Computed values

At the HSE06-D3(BJ) on r²SCAN+rVV10 geometries level, a bilayer of α-In2Se3 (fourfold side down) on α-In2Se3 (fourfold side up) in AcBbA AbBcA stacking (ε_biaxial = -1%, registry given bottom first, anions in caps) (remark: not checked against measurements; a layer's own planes slip at some shifts, so it may keep its form only by symmetry; sensitive to the layer spacing, which this method didn't relax) shows an E_rel w.r.t. AcBbA BcCaB stacking of 137.93 meV per unit cell.
At the LDA level, a bilayer of α-In2Se3-type Ga2Se3 (fourfold side down) on α-In2Se3-type Ga2Se3 (fourfold side up) in AcBbA AbBcA stacking (sites lettered from the bottom, anions in capitals) (remark: not checked against measurements) shows an E_rel w.r.t. AcBbA BcCaB stacking of 63.38 meV per unit cell and a spacing of the atomic planes bounding the van der Waals gap of 3.853 Å.
At the rev-vdW-DF2 level, a bilayer of α-In2Se3-type In2S3 (fourfold side down) on α-In2Se3-type In2S3 (fourfold side up) in AcBbA AbBcA stacking (sites lettered from the bottom, anions in capitals) (remark: not checked against measurements; a layer's own planes slip at some shifts, so it may keep its form only by symmetry; sensitive to the choice of valence shells) shows an E_rel w.r.t. AcBbA BcCaB stacking of 88.46 meV per unit cell and a spacing of the atomic planes bounding the van der Waals gap of 3.690 Å.